* H adsorbed on clean Ir(111), coverage 15.7 nm⁻², 0.76 nm² cell: r2SCAN+rVV10 (remark: from a provisional projection) average back-bond ICOHP to Ir before surface modification (bonds that stay intact, surface Ir that receives 1 added H) -1.53 eV, mean ICOHP per intact Ir–Ir back bond in the modified surface, surface Ir carrying 1 added H -1.44 eV